Simulation summary

CH3NHCH on Ni(111) by rev-vdW-DF2 → minimum adsorbate–surface C–Ni distance 1.89 Å, minimum adsorbate–surface N–Ni distance 1.98 Å, longest intra-adsorbate C-H bond length 1.11 Å, longest intra-adsorbate C-N bond length 1.48 Å, adsorbate N–H bond length 1.03 Å